free-standing (001) slab of polar orthorhombic (Pca21) ZrO2 with 6 cation layers, polar direction c, 1×2 lateral cell, positive face capped with 2 OH⁻ and negative face with 2 H⁺, 2 Ga atoms on the Zr sublattice and 1 vacant O site per 53 Å² cell, dopants confined to the outermost cation layer of the positive-polarity face
functional: r²SCAN on r²SCAN+rVV10 geometries
remark: the same calculation in r2SCAN+rVV10 missed its lab check; includes a lasting rearrangement of the host; the doped film is only metastable with the dopants in the middle; includes a rearrangement of a face with the dopants in the middle
segregation energy of Ga from the film's middle, negative if favorable: -0.563 eV per Ga